Computed values

Compound & Space group & Case & Functional & Remark & Result \\
\hline
indium zinc oxide (amorphous, 1 In per 5 Zn) & - & O atom (bonded to 4 Zn; 3.19 Å from the defect) at interstitial H (charge -1; as a hydroxyl; nearest metals Zn at 2.4 Å, Zn at 2.4 Å, Zn at 2.6 Å, Zn at 2.8 Å and In at 2.9 Å) & HSE06 on r2SCAN geometries & such values missed their lab check; a learned potential made the glass; it may ionize in a larger cell; metals trap two of the electrons, and in HSE06 such forms are almost never as stable as charge +1 & ¹⁷O quadrupole coupling constant (C_Q) -1.82 MHz \\
α-quartz SiO$_{2}$ & P3$_{2}$21, #154 & ($\mathrm{Zr_{Si}}$–$\mathrm{O_{i}}$) defect complex, charge -1, spin 1/2, about C1 symmetry, nucleus: Zr with 5 O at 1.95 to 2.06 Å, part of the defect, 2.06 Å from the atom with the most spin & PBEsol on HSE06 geometries & the isotropic part is numerically unsure by about 3 MHz; the isotropic part lacks core polarization & isotropic ⁹¹Zr HFCC 18.9 MHz \\
beta-Ga$_{2}$O$_{3}$ & - & ($\mathrm{Ca_{Ga}}$–$\mathrm{Zr_{Ga}}$) defect complex, in its lowest form at each charge & DD-r2SCAN & not checked against measurements & donor level (+/0) above E$_{v}$ 1.25 eV; pressure dependence of the (+1/0) level above E$_{V}$, d(E$_{T}$ − E$_{V}$)/dP -6 meV/GPa; shift per unit pressure of the (+1/0) trap depth measured from the conduction band edge, E$_{C}$ − E$_{T}$ 51 meV/GPa \\
amorphous LaAlO3 & - & reaction Al-O + H2S → Al-SH + H-O of one molecule with one Al-O bond, at one 1.8 Å bond picked for a low transition state and for a low product, with the attacked Al bonded to 4 O, and the leaving O to 1 Al and 2 La at angles of 105° and 107° to the bond & PBE0-D3(BJ) on r2SCAN+rVV10 geometries & the same calculation in r2SCAN+rVV10 missed its lab check on reaction energies; a learned potential made the glass; other bonds change too; the search is unsure in glasses with a metal; the molecule falls apart with no barrier; the attacked bond doesn't fully break; includes a lasting rearrangement of the glass & ΔE$_{r}$ with respect to the isolated gas molecule and the empty glass host (exothermic if < 0) -0.26 eV \\